r2SCAN+rVV10 run on Pt(111)-supported Sb5 cluster, lowest-energy 3D or upright configuration (remark: the program warned about an electronic state) finished: shortest Sb-Sb distance within the cluster = 3.01 Å, shortest distance to a surface Pt atom = 2.58 Å, net Bader charge on the cluster = 2.40 e, net Hirshfeld spin moment on the cluster = 0.0 μB, adhesion energy against the free cluster frozen in this shape (positive if bound) = 12.90 eV
RPBE//r2SCAN+rVV10 run on uncovered TiN(100) surface, reaction SiH2(NEt2)2 → SiH2(NEt2)* + NEt2* (dissociative adsorption), lateral cell area of 1.16 nm² (remark: r2SCAN+rVV10 missed its lab check on barriers; crowded by its periodic images; its electronic state is in doubt) finished: activation barrier (from the adsorbed state) = 1.40 eV, transition-state energy (relative to the separated reactants) = 1.62 eV, reverse barrier = 0.47 eV, overall barrier (largest rise from any state to a later one) = 1.62 eV
RPBE on r2SCAN+rVV10 geometries run on shorted metal-ferroelectric-metal structure of Pca2_1 Hf0.5Zr0.5O2(001) with Ti-terminated TiN(111) as top and bottom electrodes, 8 cation planes thick, ordered alloy, rock-salt TiN strained to fit the film, abrupt single-domain model, polarization counted from cubic fluorite, with 1/2 O removed for each outermost cation at its top interface, at the top electrode (remark: the same calculation in r2SCAN+rVV10 missed its lab check; includes any change in the interface's bonding) finished: change in the electron barrier on polarization switching (pointing away from the electrode minus toward it) = 0.61 eV
r²SCAN run on rutile TiO2 [P4_2/mnm, #136], Tc dopant on a Ti site, spin-polarized, total moment 0 μB at charge state +3 and 1 μB at charge state +2 (remark: depends on the cell's size; such values missed their lab check) finished: relaxation energy (charge +3, from the geometry of charge +2) = 0.75 eV, Huang Rhys factor (charge +3, from the geometry of charge +2) = 13, effective phonon energy (charge +3, along the +3/+2 configuration coordinate) = 50 meV, relaxation energy (charge +2, from the geometry of charge +3) = 0.78 eV, Huang Rhys factor (charge +2, from the geometry of charge +3) = 14, effective phonon energy (charge +2, along the +3/+2 configuration coordinate) = 48 meV
harmonic transition-state theory on optB88-vdW//rev-vdW-DF2 run on MoOBr4* → MoBr4* + O* on the Si-terminated Mo5Si3(110) surface (remark: the same calculation in rev-vdW-DF2 missed its lab check on barriers; the barrier may be far too high, as the path may not begin at the reactant's lowest pose) finished: log10 of the forward rate constant in s⁻¹ (200 °C) = 5.2, log10 of the forward rate constant in s⁻¹ (300 °C) = 6.5, log10 of the forward rate constant in s⁻¹ (400 °C) = 7.5, log10 of the backward rate constant in s⁻¹ (300 °C, per site at unit coverages) = 2.2, log10 of the reaction probability per collision from the gas (300 °C) = 0.0
PBEsol ΔSCF on r2SCAN+rVV10 geometries run on Ru(0001) surface with a monolayer of hydrogen adsorbed at fcc hollow sites, C atom (in a molecule with no bond to the surface; bonded to 3 H and C; one of 3 alike) of intact adsorbed GaEt3, coverage = 0.99/nm2 (remark: not checked against measurements) finished: core-level C 1s binding-energy shift (relative to C bonded to 3 H and C in gaseous GaEt3, after adding the adsorbate-free surface's work function) = -1.45 eV
r2SCAN+rVV10 run on crystalline CuCl [F-43m], etch reaction CuCl(s) + dmpe(g) → CuCl(dmpe)(g) (dmpe = 1,2-bis(dimethylphosphino)ethane) finished: overall reaction energy per atom removed = -0.42 eV
LC-ωPBE-D3(BJ)/SMD//B3LYP-D4 run on H3O⁺-promoted hydrolysis of the Si–N bond of the Si3N4 model cluster SiF3-N(SiH3)2 in water, extra explicit waters: 2, etchant: 1 M, mechanism: associative (remark: this method missed its lab check; ωB97M-V's Si-N barriers are far below those from measured etch rates) finished: Gibbs energy barrier at 25 °C (largest rise from the reactants or any minimum reached first) = 70.6 kJ/mol, log10 of the Eyring rate per bond in s⁻¹ (25 °C, 1 mol/L of etchant) = 0.4
ωB97M-V/SMD//B3LYP-D4 run on aqueous Ge-Si scission with OH⁻ as the etching species (Ge(SiH3)(OH)F-SiH3 cluster for SiGe), extra explicit waters: 3, etchant: 1 M, mechanism: associative (remark: this method missed its lab check) finished: electronic energy of the product complex relative to the separated reactants = -117.4 kJ/mol
r²SCAN run on amorphous InGaZnO4 with a low mass density of 5.24 g cm⁻³, O atom (bonded to 1 In, 1 Ga and 1 Zn; 3.40 Å from the defect) at an O vacancy with one H 4.2 Å away (charge -1; as H on metal; the missing O was bonded to 2 In and 1 Zn; the metals nearest to the vacant site are In at 1.6 Å, In at 1.8 Å, Zn at 2.2 Å, Zn at 2.6 Å and In at 3.4 Å) (remark: not checked against measurements; a learned potential made the glass; metals trap two of the electrons, and in HSE06 such forms are almost never as stable as charge +1; without the cell's charged background, about 0.2 eV higher per unit of positive charge; with the core hole its sign may differ) finished: initial-state O 1s binding-energy shift (relative to its element's mean in the defect-free film) = -0.51 eV, initial-state O 1s binding-energy shift (relative to the same atom without the defect) = 0.30 eV
r2SCAN+rVV10 run on Mg-substituted polar orthorhombic Hf0.5Zr0.5O2 with Mg on 6.25% of cation sites and 3.12% of the O sites vacant to compensate it, biaxially strained (+2%) (111) film, single Hf15Zr15Mg2O62 SQS, coherent polarization reversal, O-crossing path through Pbcm (cation planes traversed) finished: mean travel of the anions relative to the cations = 0.794 Å, effective charge of an anion over its travel = -2.00 e
RPBE on rescaled rev-vdW-DF2 geometries run on N diffusion toward the bulk at the Si-terminated NbSi2(10-12) surface, from the most stable adsorbed state of N to its most stable absorbed state at depth ≤ 2.15 Å, at 1.0 atoms/nm² (remark: not checked against measurements) finished: overall barrier (without zero-point energy) = 1.90 eV
HSE run on Sb on Se's site in free-standing monolayer 1T-SnSe2 (remark: a carrier spreads over the cell; such sites, shapes and spins missed their lab check) finished: net spin moment (charge 0) = 1 μB, distance from the Sb atom to its nearest neighbour, Se (charge 0) = 2.58 Å, height of the Sb atom above the sheet's outer atomic plane (charge 0) = 0.35 Å, Bader charge of the Sb atom (charge 0) = 0.58 e
RPBE ΔSCF on r2SCAN+rVV10 geometries run on θ-TaN(0001), with a full layer of NH in the places of the next N, Ta atom (in Cl3Ta; bonded to 3 Cl, and to 3 N of the surface) of the adsorbed product of the step N-TaCl4* + H → N-TaCl3* + HCl (earlier: TaCl5 binds at N-H and loses Cl as HCl), coverage = 1.12/nm2 (remark: its lab check passed, but had no case like this; an idealized termination; the program warned about the relaxation's electronic state; the slab is probably too thin, so it may be 0.4 eV off; its calibration, in a metal, may not carry over; the product may have lower forms; less sure for a transition metal in a compound) finished: core-level Ta 4f7/2 binding energy (from the Fermi level, calibrated to one measured line) = 24.18 eV
optB88-vdW//rev-vdW-DF2 run on reaction Al(Cp)* → Al* + (Cp)* on Al/Cu-terminated θ-CuAl2(101) (remark: this method puts whole depositions too far uphill) finished: reaction energy (each species adsorbed separately) = 0.15 eV
PBEsol on rescaled r2SCAN geometries run on TiSi2 [Cmcm, #63], interstitial He diffusion (remark: not checked against measurements; reaching this path from the most stable site may cost more) finished: migration barrier for diffusion in three dimensions (without zero-point energy) = 1.63 eV, migration barrier for diffusion in three dimensions (with zero-point energy from r2SCAN) = 1.57 eV
G0W0@ωB97X-D3(BJ)//ωB97X-D3(BJ) run on gaseous [CuI]2, name: copper monoiodide dimer (remark: not checked against measurements) finished: binding energy of occupied level 13 (counted from the highest, with levels of like energy grouped) = 12.3 eV, binding energy of occupied level 14 (counted from the highest, with levels of like energy grouped) = 20.8 eV
HSE06//r2SCAN+rVV10 run on I-for-H exchanged 4H-SiC(0001) (9.2 per nm²) starting from one H on every top Si, A = 0.98 nm² per surface cell (remark: a rebuilt layer, which a real surface needn't reach; on the hexagonally stacked one of this polytype's two terraces; r2SCAN+rVV10 missed its lab check on level shifts) finished: shift of the vacuum level from the unmodified surface (against the potential deep in the slab) = 0.89 eV
r²SCAN run on Rh [Fm-3m, #225], free-standing (111) slab, 3.08 nm thick,, slab of 14 atomic layers, ordered O adlayer (8 atoms/nm²) on the top surface finished: density of states at the Fermi level (per atom of the conductor) = 1.28 states/(eV atom)
RPBE ΔSCF on r2SCAN+rVV10 geometries run on pristine Ir(111), Co atom (in C10H9Co2O4; bonded to 3 C and Co, and to 2 Ir of the surface; one of 2 alike) of reacted dicobalt hexacarbonyl tert-butylacetylene (split into C10H9Co2O4 (on Ir), 2 × CO (on Ir) and H (on Ir)), coverage = 0.63/nm2 (remark: its lab check passed, but had no case like this; its calibration, in a metal, may not carry over; other products may be lower; less sure for a transition metal in a compound) finished: core-level Co 2p3/2 binding energy (from the Fermi level, calibrated to one measured line) = 778.72 eV
GGA-PBEsol run on Rh monomer at an A step (square microfacet) on Re(0001) (remark: the same calculation in r2SCAN+rVV10 missed its lab check on metal adatoms) finished: adsorption energy at the step's foot, from the free atom (negative if bound) = -7.574 eV
HSE run on zircon-type ZrSiO4, Mg dopant on a Si site (remark: this charge state isn't settled) finished: distance from the Mg atom to its nearest neighbour, O (charge +4) = 1.91 Å, displacement of the Mg atom from the lattice site (charge +4) = 2.13 Å, distance from the Mg atom to its nearest neighbour, O (charge +3) = 1.84 Å, displacement of the Mg atom from the lattice site (charge +3) = 1.98 Å, distance from the Mg atom to its nearest neighbour, O (charge +2) = 1.83 Å, displacement of the Mg atom from the lattice site (charge +2) = 1.74 Å
PBEsol on HSE06 geometries run on hexagonal GaN, Pt dopant on a Ga site, charge +2, spin 1/2, about Cs symmetry, nucleus: Ga with 4 N at 1.92 to 2.01 Å, 3.21 Å from the atom with the most spin, mean of 4 alike (remark: the isotropic part lacks core polarization) finished: isotropic ⁶⁹Ga hyperfine coupling a = -12.9 MHz, axial ⁶⁹Ga hyperfine coupling b (A∥ = a + 2b) = -0.68 MHz
RPBE run on interphase-boundary diffusion of H along coincidence-matched Cu(111)/O-terminated α-quartz SiO2(0001), 4:1 heterointerface supercell, azimuthal angle 0°, misfit strain of 2.8% and 2.8% accommodated in SiO2 (remark: the same calculation in r2SCAN missed its lab check; an idealized interface) finished: activation energy including any defect formation (along [-101]) = 1.24 eV, activation energy including any defect formation (along [1-21]) = 1.26 eV, activation energy in the easiest direction minus the bulk's = 0.93 eV, activation energy in the easiest direction minus the bulk's, plus the segregation energy = -0.12 eV